Simulation summary

[r²SCAN+rVV10] C6H8B2O4 (P-1): energy of formation = -0.7 eV per atom
[r2SCAN] tetragonal BaGa2NiZn (P4/mmm): energy of formation = -0.3 eV per atom